Computed values

With PET-OMAD-S (machine-learned potential), we obtain for ordered HgSn<sub>0.25</sub>Ge<sub>0.75</sub>S (space group P3m1) (remark: doubtful: it relaxed to a cell whose proportions differ from the given one's by over 8%) an enthalpy of formation of -0.16 eV per atom.